Simulation summary

Task: estimate the r²SCAN result for SrPt2Zn3 in P6/mmm, No. 191.
Answer: formation energy -0.67 eV atom⁻¹

Task: estimate the r2SCAN+rVV10 result for CdInAlCl6 in P312, No. 149.
Answer: ab-plane effective electron mass 0.61 m₀ and electron effective mass along c 0.82 m₀

Task: estimate the r²SCAN result for RhZnIn in P-62m, No. 189.
Answer: formation energy -0.33 eV atom⁻¹

Q: What does r²SCAN give for BaCaPdAu in R3m, No. 160?
A: The interband ε2 at 3 eV is 7.3 and the interband ε2 at 5 eV is 3.9.

Task: estimate the r²SCAN result for Zr2Ni3AgAl2 in P3m1, No. 156.
Answer: real permittivity ε′ at 633 nm 12 and dielectric loss factor ε″ at 633 nm wavelength 16

Q: What does r²SCAN give for Li2WO3(TeO3) in P21/c, No. 14?
A: The n(W 5d) per atom summed over filled states is 3.1, the tungsten 5d band centre (filled states only, valence band top at zero) is -4.06 eV, the n(Te 5s) per atom summed over filled states is 1.4, the tellurium 5s band centre (filled states only, valence band top at zero) is -7.92 eV, the n(Te 5p) per atom summed over filled states is 1.9 and the tellurium 5p band centre (filled states only, valence band top at zero) is -4.04 eV.

Q: What does r2SCAN+rVV10 give for C18H12Br2N2Pd in P-1, No. 2?
A: The mean Bader basin volume V_Bader of N is 12.1 Å^3, the mean Bader basin volume V_Bader of H is 6.2 Å^3, the mean Bader basin volume V_Bader of Pd is 20.4 Å^3, the mean Bader basin volume V_Bader of C is 10.5 Å^3 and the mean Bader basin volume V_Bader of Br is 37.8 Å^3.

Q: What does r2SCAN+rVV10 give for C14H20CoN10O8 in P-1?
A: The net magnetization is 0.075 T.

Task: estimate the GW (G0W0@r2SCAN) result for NaNbS6 in Cc, No. 9.
Answer: theoretical band gap Eg 2.82 eV

Task: estimate the HSE result for RbCdSb in P4/nmm, No. 129.
Answer: theoretical band gap Eg 0.14 eV

Q: What does r2SCAN+U give for Sr6NiRu2O12 in C2/m?
A: The elastic constant C46 is 0.1 GPa.

Task: estimate the HSE result for Li2V2O3(PO4)2 in P21212.
Answer: theoretical band gap Eg 3.32 eV